Calculated properties

| Formula | Symmetry | Case | Method | Remark | γ_surf [J/m²] |
|---|---|---|---|---|---|
| triclinic Ta2BiLaCa4O12 | P1, No. 1 | (10-1) facet | DFT-r2SCAN | perhaps lowered by a distortion | 1.17 |
| monoclinic CdCu2GeTe2S2 | C2, No. 5 | (10-1) facet | DFT-r2SCAN | - | 0.40 |
| rhombohedral Th4Nd3N7 | R3, No. 146 | (12-32) facet | DFT-PBEsol | - | 1.16 |
| tetragonal W2SmNaO8 | I-4, No. 82 | (123) facet | r2SCAN+rVV10 | - | 1.01 |
| hexagonal NiSrH3 | P6_3/mmc, No. 194 | (11-20) facet, NM calculation | DFT-r2SCAN | - | 0.82 |
| cubic Al3Tl4Si3O12F | P-43n, No. 218 | (110) facet | DFT-r2SCAN | may be polar | 1.24 |
| orthorhombic TaZr6SbO17 | Ima2, No. 46 | (411) facet | DFT-r2SCAN | - | 1.58 |
| orthorhombic Al6Zn8Cu3Ca2 | Cmcm, No. 63 | (111) facet | DFT-r2SCAN | - | 1.21 |